First-principles data

orthorhombic TiHfO4 in Pnc2, under biaxial strain of -1.2% in the (001) plane by MACE-MPA-0 (machine-learned potential) => strain energy Es 3.409 meV atom⁻¹, direction-averaged in-plane stress σip (positive for tension) -3.934 GPa
orthorhombic Ta2O5 in Cmmm, under biaxial strain of +1% in the (100) plane by PET-OMat-S+D3(BJ) (machine-learned potential) => strain energy Es 4.079 meV atom⁻¹, direction-averaged in-plane stress σip (positive for tension) 4.601 GPa
orthorhombic GaSc4Y3N8 in Pmmm, uniaxial strain ∥ [100]: +2% by PET-MAD-S 1.6 (machine-learned potential) => strain energy Es 4.668 meV atom⁻¹, longitudinal stress in uniaxial tension (+) or compression (−) 5.913 GPa
tetragonal Fe2CuSr3O6 in P4/mmm, under biaxial strain of +1.6% in the (001) plane by GGA-PBEsol (remark: doubtful) => strain energy Es 4.682 meV atom⁻¹
trigonal LuLaO3 in P3m1, uniaxial strain ∥ [0001]: -1.6% by GGA-PBE => strain energy Es 1.397 meV atom⁻¹, longitudinal stress in uniaxial tension (+) or compression (−) -1.729 GPa
GaAs, under biaxial strain of -0.75% in the (001) plane by GGA-PBE => strain energy Es 0.924 meV atom⁻¹, direction-averaged in-plane stress σip (positive for tension) -0.822 GPa
Cd3ZnS4 in P3m1, +2.4% biaxial strain in the (0001) plane, other dimensions held by Stillinger-Weber (force field) => strain energy Es 13.98 meV atom⁻¹, direction-averaged in-plane stress σip (positive for tension) 3.819 GPa
tetragonal SnTiSr2O6 in P4mm, under biaxial strain of +1.5% in the (001) plane by MACE-MPA-0 (machine-learned potential) => strain energy Es 5.389 meV atom⁻¹, direction-averaged in-plane stress σip (positive for tension) 4.250 GPa
rhombohedral HgCdSSe in R3m, (0001) plane strained biaxially by -3%, remaining dimensions unchanged by PET-MAD-S 1.6 (machine-learned potential) => strain energy Es 19.49 meV atom⁻¹, direction-averaged in-plane stress σip (positive for tension) -3.987 GPa
monoclinic Pb2STe in C2/m, +3% uniaxial deformation along [001], cell otherwise fixed by PET-OMat-S (machine-learned potential) => strain energy Es 6.038 meV atom⁻¹, longitudinal stress in uniaxial tension (+) or compression (−) 2.002 GPa
monoclinic Al2Ga2GeO8 in Cm, uniaxial strain ∥ [001]: +2% by SevenNet-l3i5 (machine-learned potential) => strain energy Es 3.073 meV atom⁻¹, longitudinal stress in uniaxial tension (+) or compression (−) 4.572 GPa
zinc-blende BP in F-43m, under biaxial strain of +2.4% in the (110) plane by GFN1-xTB (tight binding) => strain energy Es 16.45 meV atom⁻¹, direction-averaged in-plane stress σip (positive for tension) 8.823 GPa